DFT results

SrIrIn2Ga2 (Pmma), (001) surface, 21.8 Å film
functional: BEEF-vdW
remark: doubtful: it includes the strain energy of another functional's geometry
surface energy: 0.7 J/m²

(001) orthorhombic Ga₂IrZr surface (Cmcm), 12.8 Å film
functional: DFT (r2SCAN)
surface energy: 1.7 J/m²